Computed values

## Gd3NbO7 (space group C2221), +3% shear strain between [010] and [100]
DFT (r2SCAN) results
largest spin moment on one atom: 6.750 μB

## MgCrF5 (space group C2/c), spins up-up-down-down
MGGAC results
largest spin moment on one atom: 2.841 μB

## rhombohedral C6H18Cr2N12 (space group R-3), under 1 GPa pressure
DD-RSH-CAM results
largest spin moment on one atom: 3.030 μB

## CuRhF6 (space group P-31c)
GAM results
largest spin moment on one atom: 0.740 μB

## TaNbVO6 (space group Cm), spins 120° spiral
DFT (PBEsol) results
largest spin moment on one atom: 2.401 μB
energy relative to the parallel start: 6.665 meV per V atom

## orthorhombic UPt (space group Cmcm), +1.2% (001) biaxial strain
DFT-LDA results
remark: doubtful: a label or description may not fit the structure that was computed
largest spin moment on one atom: 0.511 μB

## monoclinic Cu2Co2TeO6 (space group C2/m)
DFT (r2SCAN) results
largest spin moment on one atom: 2.666 μB

## trigonal LaIrNbO6 (space group P-31c)
DFT (PBEsol) results
largest spin moment on one atom: 0.605 μB